DFT results

bare Ir(111), ordered monolayer of the alcohol C4H10O (R-OH → RO* + ½ H2, R = butyl), 3.93 molecules per nm², 1 per cell
functional: optB88-vdW on rev-vdW-DF2 geometries
remark: not checked against measurements; noisy by about 0.05 eV
bare-substrate work function: 5.77 eV

bare Ru(0001), ordered monolayer of the amine C18H39N (R-NH2 → RNH2*, R = octadecyl), 4.54 molecules per nm², 2 per cell
functional: optB88-vdW on rev-vdW-DF2 geometries
remark: not checked against measurements; noisy by about 0.05 eV
bare-substrate work function: 5.32 eV

pristine Rh(111), ordered monolayer of the thiol C11H22S (R-SH → RS* + ½ H2, R = undec-10-enyl), areal density 5.36 nm⁻², 1-molecule supercell
functional: optB88-vdW on rev-vdW-DF2 geometries
remark: not checked against measurements; noisy by about 0.05 eV
bare-substrate work function: 5.47 eV

bare CoSi2(111), ending in a Si-Co-Si trilayer, ordered monolayer of the amine C8H19N (R-NH2 → RNH2*, R = octyl), areal density 4.1 nm⁻², 2-molecule supercell
functional: optB88-vdW on rev-vdW-DF2 geometries
remark: not checked against measurements; noisy by about 0.05 eV
bare-substrate work function: 5.32 eV

pristine Al(111), ordered monolayer of the thiol C11H25NS (R-SH → RS* + ½ H2, R = 11-aminoundecyl), areal density 4.84 nm⁻², 1-molecule supercell
functional: BEEF-vdW on rev-vdW-DF2 geometries
remark: not checked against measurements
bare-substrate work function: 4.32 eV

bare Ti(0001), ordered monolayer of the thiol C6H6S (R-SH → RS* + ½ H2, R = phenyl), 3.37 molecules per nm², 1 per cell
functional: BEEF-vdW on rev-vdW-DF2 geometries
remark: not checked against measurements; r2SCAN+rVV10's magnetism here may be an artefact
bare-substrate work function: 4.53 eV

pristine Cu(110), ordered monolayer of the thiol C8H18S (R-SH → RS* + ½ H2, R = octyl), areal density 5.58 nm⁻², 1-molecule supercell
functional: rev-vdW-DF2
remark: not checked against measurements
bare-substrate work function: 4.74 eV

bare RuAl(110), ordered monolayer of the thiol C6HF5S (R-SH → RS* + ½ H2, R = pentafluorophenyl), 3.19 molecules per nm², 2 per cell
functional: optB88-vdW on rev-vdW-DF2 geometries
remark: not checked against measurements; r2SCAN+rVV10's magnetism here may be an artefact; noisy by about 0.05 eV
bare-substrate work function: 4.92 eV

pristine Ag(111), ordered monolayer of the carboxylic acid C13H23F3O2 (R-COOH → RCOO* + ½ H2, R = 12,12,12-trifluorododecyl), areal density 3.47 nm⁻², 1-molecule supercell
functional: optB88-vdW on rev-vdW-DF2 geometries
remark: not checked against measurements; noisy by about 0.05 eV
bare-substrate work function: 4.82 eV

pristine Pt(111), ordered monolayer of the alkyne C6H10 (R-C≡CH → RCC* + ½ H2, R = butyl), areal density 4.28 nm⁻², 2-molecule supercell
functional: optB88-vdW on rev-vdW-DF2 geometries
remark: not checked against measurements; noisy by about 0.05 eV
bare-substrate work function: 5.99 eV

pristine Au(111), ordered monolayer of the phosphonic acid C12H24F3O3P (R-PO(OH)2 → RPO3H* + ½ H2, R = 12,12,12-trifluorododecyl), areal density 3.43 nm⁻², 1-molecule supercell
functional: optB88-vdW on rev-vdW-DF2 geometries
remark: not checked against measurements; noisy by about 0.05 eV; without the herringbone reconstruction
bare-substrate work function: 5.48 eV

bare Ta(110), ordered monolayer of the carboxylic acid C12H24O2 (R-COOH → RCOO* + ½ H2, R = undecyl), 3.72 molecules per nm², 2 per cell
functional: rev-vdW-DF2
remark: not checked against measurements
bare-substrate work function: 5.06 eV

pristine Pd(111), ordered monolayer of the carboxylic acid C19H38O2 (R-COOH → RCOO* + ½ H2, R = octadecyl), areal density 4.36 nm⁻², 2-molecule supercell
functional: optB88-vdW on rev-vdW-DF2 geometries
remark: not checked against measurements; r2SCAN+rVV10's magnetism here may be an artefact; noisy by about 0.05 eV
bare-substrate work function: 5.58 eV

bare θ-TaN(0001), Ta termination, ordered monolayer of the carboxylic acid C13H26O2 (R-COOH → RCOO* + ½ H2, R = dodecyl), areal density 3.84 nm⁻², 2-molecule supercell
functional: BEEF-vdW on rev-vdW-DF2 geometries
remark: not checked against measurements
bare-substrate work function: 5.25 eV

clean NiAl(110), ordered monolayer of the thiol C11H24OS (R-SH → RS* + ½ H2, R = 11-hydroxyundecyl), areal density 3.46 nm⁻², 2-molecule supercell
functional: optB88-vdW on rev-vdW-DF2 geometries
remark: not checked against measurements; noisy by about 0.05 eV
bare-substrate work function: 4.88 eV

clean TiC(100), ordered monolayer of the amine C8H19N (R-NH2 → RNH2*, R = octyl), areal density 4.29 nm⁻², 2-molecule supercell
functional: optB88-vdW on rev-vdW-DF2 geometries
remark: not checked against measurements; noisy by about 0.05 eV
bare-substrate work function: 4.70 eV

clean (001) surface of tetragonal, β-Mo2N-structured W2N, ordered monolayer of the thiol C8H18S (R-SH → RS* + ½ H2, R = octyl), areal density 3.64 nm⁻², 2-molecule supercell
functional: r²SCAN+rVV10 on rev-vdW-DF2 geometries
remark: not checked against measurements
bare-substrate work function: 3.92 eV

pristine Ni(111), ordered monolayer of the amine C12H27N (R-NH2 → RNH2*, R = dodecyl), areal density 3.85 nm⁻², 1-molecule supercell
functional: optB88-vdW on rev-vdW-DF2 geometries
remark: not checked against measurements; noisy by about 0.05 eV
bare-substrate work function: 5.39 eV